Simulation summary

orthorhombic Ni2Si(101)/orthorhombic DyCl3(010) junction | r2SCAN+rVV10 (remark: this method failed a lab check: work of separation) | interfacial work of separation 0.482 J m⁻²
Pm-3m NbIr3(111) on Fm-3m LaMg3(111) | r2SCAN+rVV10 | interfacial work of separation 3.67 J m⁻² | minimum distance across the interface d_min 2.63 Å | contact potential difference V_CPD 1.72 eV
tetragonal Ti5Se4(110)/tetragonal AlInAs2(100) [zincblende (110)] junction | r2SCAN+rVV10 (remark: this method failed a lab check: work of separation) | interfacial work of separation 0.562 J m⁻²
orthorhombic InVO4(010)/tetragonal CdSnP2(101) junction | r2SCAN+rVV10 | interfacial work of separation 1.17 J m⁻² | minimum distance across the interface d_min 1.61 Å | interface dipole (ID) 2.79 eV
tetragonal Sn(100)/cubic YPt3(111) junction | r2SCAN+rVV10 | interfacial work of separation 2.54 J m⁻² | minimum distance across the interface d_min 2.67 Å | contact potential difference V_CPD -0.243 eV
hexagonal Os(10-10)/W(110) [Im-3m] junction | r2SCAN+rVV10 | interfacial work of separation 6.50 J m⁻² | minimum distance across the interface d_min 2.41 Å | contact potential difference V_CPD 0.115 eV
cubic ScNi2(100)/trigonal La2O2S(0001) junction | r2SCAN+rVV10 (remark: this method failed a lab check: work of separation) | interfacial work of separation 1.69 J m⁻²
P-3m1 HfSe2(0001) on Cmcm BaZnOS(110), fit 3 | r2SCAN+rVV10 | interfacial work of separation 0.426 J m⁻² | minimum distance across the interface d_min 2.48 Å | interface dipole (ID) 0.137 eV
monoclinic Ta2Se3(10-1)/tetragonal Bi2O2Se(103) junction | r2SCAN+rVV10 (remark: this method failed a lab check: work of separation) | interfacial work of separation 0.561 J m⁻²
cubic TaN(100)/cubic NbO(100) junction, lattice match 2 | r2SCAN+rVV10 | interfacial work of separation 3.45 J m⁻² | minimum distance across the interface d_min 2.01 Å | contact potential difference V_CPD 0.100 eV
rhombohedral LiRhO2(10-14)/tetragonal InGaAs2(100) [zincblende (110)] junction, lattice match 2 | r2SCAN+rVV10 | interfacial work of separation 1.37 J m⁻² | minimum distance across the interface d_min 1.93 Å | interface dipole (ID) -0.357 eV
C2/m BiSe2(100) on P4mm BaTiO3(100) | r2SCAN+rVV10 | interfacial work of separation 0.682 J m⁻² | minimum distance across the interface d_min 2.30 Å | interface dipole (ID) 0.401 eV
Pnma GeS(100) on P21/c La2SiO5(010) | r2SCAN+rVV10 | interfacial work of separation 0.644 J m⁻² | minimum distance across the interface d_min 1.91 Å | interface dipole (ID) 0.543 eV
tetragonal Sn(100)/hexagonal Hf5Al3N(10-10) junction | r2SCAN+rVV10 | interfacial work of separation 2.10 J m⁻² | minimum distance across the interface d_min 2.64 Å | contact potential difference V_CPD -0.567 eV
Fm-3m Al(110) on Fm-3m Rb2O(110), fit 3 | r2SCAN+rVV10 (remark: this method failed a lab check: work of separation) | interfacial work of separation 1.49 J m⁻²
R-3c Ni3C(11-23) on Fm-3m Cu(100), fit 2 | r2SCAN+rVV10 | interfacial work of separation 3.79 J m⁻² | minimum distance across the interface d_min 2.01 Å | contact potential difference V_CPD 0.548 eV